Calculated properties

At the SevenNet-l3i5 (machine-learned potential) level, AgBaF5 (space group P-1) shows an atomic volume of 17.4 A^3/atom.